Within rev-vdW-DF2//r2SCAN+rVV10, initially clean a-HfO₂ after O → 2 Cl exchange at 0.8 O sites per nm² (1.20 nm² supercell) (remark: one patch of a glass that a learned potential made) is found to have a shift of the vacuum level from the unmodified surface (against the potential deep in the slab) of 0.46 eV. Within r²SCAN, IrLaGe (I4₁md) (r2SCAN-relaxed structure) is found to have a ballistic conductance per area (across the (001) plane) of 0.168 ×10¹⁵ S/m², a ballistic conductance per area (across the (100) plane) of 0.217 ×10¹⁵ S/m², a ballistic conductance per area (across the (110) plane) of 0.216 ×10¹⁵ S/m², a ballistic conductance per area (across the (101) plane) of 0.221 ×10¹⁵ S/m² and a ballistic conductance per area (across the (111) plane) of 0.218 ×10¹⁵ S/m².